DFT results

1. orthorhombic PdS2 (Pnnm): DFT-HSE06 average DOS within approximately ±0.2 eV of the Fermi level 0.368 states/eV per atom
2. tetragonal Hf2PdAs4 (P-4m2), +0.75% [110]/[001] shear strain: DFT (LDA) average DOS within approximately ±0.2 eV of the Fermi level 0.351 states/eV per atom
3. trigonal Nb2W7 (P-3m1): SCAN (remark: doubtful) average DOS within approximately ±0.2 eV of the Fermi level 0.378 states/eV per atom
4. Ti3Co2Au3 (P-62m): rMS-RPBEl average DOS within approximately ±0.2 eV of the Fermi level 0.704 states/eV per atom
5. 1T-TaS2: HSE06+D3(BJ) average DOS within approximately ±0.2 eV of the Fermi level 0.391 states/eV per atom, average band velocity magnitude at EF 6.685 10⁵ m/s
6. tetragonal Ti2FeIr2PdTl2 (P-4m2): DFT-HSE06 average DOS within approximately ±0.2 eV of the Fermi level 0.398 states/eV per atom, shear modulus (VRH average) 77.13 GPa, E_VRH 204.1 GPa, elastic stiffness constant C11 263.7 GPa, elastic stiffness constant C12 135.4 GPa, elastic stiffness constant C13 166.1 GPa
7. monoclinic Ti6CSe2 (C2/m), -3.6% (001) biaxial strain, out-of-plane dimension fixed: rMS-RPBEl average DOS within approximately ±0.2 eV of the Fermi level 0.586 states/eV per atom
8. hexagonal Fe2Pt7 (P-62m): optPBE-vdW average DOS within approximately ±0.2 eV of the Fermi level 0.776 states/eV per atom, DOS spin polarization near EF -16.20 %, largest local magnetic moment (spin contribution) 3.109 μ_B
9. tetragonal HfTiNi2Ge4 (P4mm): DFT-HSE06 average DOS within approximately ±0.2 eV of the Fermi level 0.425 states/eV per atom, shear modulus (VRH average) 68.89 GPa, E_VRH 176.2 GPa, elastic stiffness constant C11 209.3 GPa, elastic stiffness constant C12 82.39 GPa, elastic stiffness constant C13 103.1 GPa
10. tetragonal Au2CuSb (P4/mmm), keeping the Au2CuBi lattice: DFT-HSE06 (remark: doubtful) average DOS within approximately ±0.2 eV of the Fermi level 0.290 states/eV per atom
11. Hf5Mn4Cu (P4/mmm), -2.4% uniaxial strain along [110]: DFT-HSE06 average DOS within approximately ±0.2 eV of the Fermi level 0.552 states/eV per atom, DOS spin polarization near EF -37.84 %, largest local magnetic moment (spin contribution) 3.334 μ_B
12. rhombohedral PtNi2Ge4 (R-3m), +2.4% (0001) biaxial strain, out-of-plane dimension fixed: optPBE-vdW average DOS within approximately ±0.2 eV of the Fermi level 0.396 states/eV per atom, ΔE vs. the undeformed cell 13.61 meV per atom, mean in-plane stress (negative in compression) 5.458 GPa